Calculated properties

- Zr4AgIn3 (I4/mmm), (101) surface: DFT-r2SCAN E_vac − E_F 3.62 eV
- Li2SrAg2 (I4/mmm), (110) surface: DFT-r2SCAN E_vac − E_F 3.02 eV